Computed values

| Compound | Symmetry | Case | Functional | Remark | Result | experiment |
|---|---|---|---|---|---|---|
| orthorhombic ordered W0.5Mo0.5N | Pmm2 | S_N (next to 4 Mo and 2 W), 25% S | DFT-PBEsol | - | density of states within about 0.4 eV of the Fermi level 0.546 states/eV per atom | - |
| tetragonal C1 Ge1 Si2 | P-4m2 | - | PET-MAD-S 1.6 (machine-learned potential) | - | highest zone-centre vibration of the computed cell 648.9 cm⁻¹ | - |
| hexagonal ordered Ta0.5Nb0.5C | P-6m2 | V_Ta⁰, 36-atom cell | DFT-PBEsol | - | mean outward shift of the defect site's first shell of neighbours 0.183 Å; largest shift of a host atom 0.201 Å | - |
| cubic Al2 Li1 Pt1 | Fm-3m | Al_Pt⁰, 32-atom cell | DFT-PBEsol | - | density of states within about 0.4 eV of the Fermi level 0.196 states/eV per atom | - |
| monoclinic ordered Zr0.25Ti0.75O2 | P2/m | V_O⁰ (site 2 of 4), 48-atom cell, from the pure elements | WC | doubtful: it includes the strain energy of another functional's geometry | defect formation energy 5.07 eV | - |
| hexagonal CdS | - | - | DFT-HSE06 | - | theoretical widest gap near the Fermi level 2.349 eV; theoretical gap between filled and empty levels 2.349 eV | band gap = 2.41 eV (wurtzite, 300 K) |
| Al1 Ga1 I2 P2 Zn1 | - | atomically thin sheet | LAK | doubtful | ionization potential 5.50 eV | - |
| ferroelectric orthorhombic HfO2 | - | (010) facet, 10.1 Å film | HSE06@PBE | - | theoretical band gap 5.24 eV | bulk HfO2 (phase not stated): band gap = 5.8 eV |
| tetragonal ordered Ge0.5Si0.5O2 | P-421m | V_Si⁰, 24-atom cell, from the pure elements | DFT (LDA) | doubtful: it includes the strain energy of another functional's geometry | defect formation energy 15.02 eV | - |
| rhombohedral Al1 C1 Si1 Ta1 | R3m | (11-20) facet, 9.2 Å film | DFT-PBE | - | work function 4.08 eV | - |
| monoclinic Mo1 S2 Te2 W1 | Pm | atomically thin sheet, 2 layers | optB88-vdW | - | density of states within about 0.2 eV of the Fermi level 0.250 states/eV per atom | - |
| monoclinic Ge2 N8 Si3 Zr1 | C2/m | - | MACE-MPA-0 (machine-learned potential) | - | bulk modulus 221 GPa | - |